Calculations on TeICl [P21/m] with r2SCAN yield a Vzz(I) of 102.45 10²¹ V/m², an EFG asymmetry parameter η at I of 0.03 and a highest pure quadrupole resonance frequency of iodine-127 of 511.2 MHz.
Calculations on CsKI2F4 [C2/c] with r²SCAN+rVV10 yield a Vzz(I) of 206.13 10²¹ V/m², an EFG asymmetry parameter η at I of 0.01 and a highest pure quadrupole resonance frequency of iodine-127 of 1028.7 MHz.
With r²SCAN+rVV10, we obtain for NIBr [C2/m] a Vzz(I) of 170.02 10²¹ V/m², an EFG asymmetry parameter η at I of 0.05 and a highest pure quadrupole resonance frequency of iodine-127 of 848.1 MHz.
Calculations on AuAlI4Br2 [I4/mcm] with r²SCAN+rVV10 yield a Vzz(I) of 77.73 10²¹ V/m², an EFG asymmetry parameter η at I of 0.28 and a highest pure quadrupole resonance frequency of iodine-127 of 381.9 MHz.
With r²SCAN+rVV10, we obtain for InI2Cl [Cmcm] a Vzz(I) of 78.42 10²¹ V/m², an EFG asymmetry parameter η at I of 0.05 and a highest pure quadrupole resonance frequency of iodine-127 of 391.2 MHz.
Calculations on Ga2ICl7 [C2] with r²SCAN+D4 yield a Vzz(I) of 206.82 10²¹ V/m², an EFG asymmetry parameter η at I of 0.01 and a highest pure quadrupole resonance frequency of iodine-127 of 1032.2 MHz.
Calculations on HI (hydrogen iodide) [P213] with r²SCAN+rVV10 yield a Vzz(I) of 96.40 10²¹ V/m², an EFG asymmetry parameter η at I of 0.00 and a highest pure quadrupole resonance frequency of iodine-127 of 481.1 MHz.